We ran vdW-DF2 on a neutral Vac_{Hf} center (14-fold site) in Hf6VSb2 (#157) (27-atom cell, chemical potentials of the pure elements) (remark: doubtful: it includes the strain energy of another functional's geometry) and found that its defect formation energy is 0.05 eV. We ran PET-OMat-S (machine-learned potential) on a neutral Ta_{Si} center (site 2 of 2) in LaSi2TaO8 (#82) (24-atom cell, chemical potentials of the pure elements) and found that its defect formation energy is 0.89 eV. When a neutral V_{Pt} center in Fe3PtNi4 (#139) (32-atom cell, chemical potentials of the pure elements) is calculated with MACE-MPA-0 (machine-learned potential), the defect formation energy is 2.36 eV. We ran SevenNet-l3i5 (machine-learned potential) on a neutral Ga_{Ir} center (10-fold site) in Y4Ir4Ga (#12) (27-atom cell, chemical potentials of the pure elements) and found that its defect formation energy is 0.84 eV. We ran PBEsol on a neutral C vacancy in Ti2RhC (R-3m) (28-atom cell, from the pure elements) and found that its defect formation energy is 2.34 eV. When a neutral V_{Cl} center (site 2 of 2) in beta-technetium trichloride (chlorine-rich, 32 atoms/cell) is calculated with rVV10, the defect formation energy is 2.86 eV. We ran HSE06 on a neutral Se_{Pb} center in Pb2SeTe (#141) (32-atom cell, chemical potentials of the pure elements) (remark: doubtful: it includes the strain energy of another functional's geometry) and found that its defect formation energy is 2.45 eV. We ran r2SCAN+SOC on a neutral Se-on-Si antisite in a sheet of SiSbSe3 (30-atom cell, from the pure elements) (remark: doubtful: it includes the strain energy of another functional's geometry) and found that its defect formation energy is 2.11 eV.